Computed values

We ran r2SCAN on Ga on Al's site near the interface of Al2O3 on Al0.25Ga0.75N(0001) (1.7 Å into the amorphous Al2O3 from interface 1, the Ga face, (0001), of Al0.25Ga0.75N against Al2O3, at a site bonded to 5 O, Fermi level at the VBM of Al0.25Ga0.75N, against α-Ga and fcc Al) (remark: one site in one model; not checked against measurements) and found that its E_f (q = 0) is 2.76 eV.
We ran optB88-vdW on rev-vdW-DF2 geometries on an ordered monolayer of the thiol C12H23F3S (R-SH → RS* + H*, R = 12,12,12-trifluorododecyl, H* on a surface anion) on clean AlN(10-10) surface (2.59 molecules per nm², 2 per cell) (remark: not checked against measurements) and found that its per-molecule reaction energy ΔE_r (from the uncoated surface and gaseous reactant, ΔE_r < 0 favorable) is -4.38 eV.